Sr2LaNbO6 in I4/m by DFT-r2SCAN → energy relative to the R-3 structure 26.56 meV/atom